DFT results

Compound; Symmetry; Method; Result
cubic Li2PdSn; F-43m, #216; DFT-r2SCAN; theoretical electronic band gap 0.00 eV
cubic Ni4Ir3Al4Si4; P-43m, #215; DFT-r2SCAN; V/N 12.8 Å³ per atom